Computed values

* LiGdSb2 in P4/nmm, tetragonal: r²SCAN formation energy -0.93 eV atom⁻¹
* ThHg6 in R-3: r²SCAN formation energy -0.11 eV atom⁻¹